Computed values

## CH3C(CH)CH3 on the mixed aluminum/ruthenium-terminated RuAl (110) surface
rev-vdW-DF2 results
shortest bond from adsorbate C to surface Ru: 2.09 Å
shortest bond from adsorbate C to surface Al: 2.20 Å
longest C-C bond length within the adsorbate: 1.52 Å